DFT results

Formula	Symmetry	Functional	Result
Ca1 Mg1 Np2 O8	Cmmm, orthorhombic	r2SCAN	density of states effective mass for electrons 8.1 m0; effective conduction band density of states (300 K) 5.8e+20 cm⁻³; energy separation to the next conduction band of the same spin 0.00 eV; mh* 27 m0; hole DOS mass mdh 14 m0; effective valence band density of states (300 K) 1.3e+21 cm⁻³
As1 Rh1 Sc1	P6̄2m, hexagonal	r2SCAN	elastic constant C11 246 GPa; elastic constant C12 97.1 GPa; elastic constant C13 127 GPa; elastic constant C33 230 GPa; elastic constant C44 68.7 GPa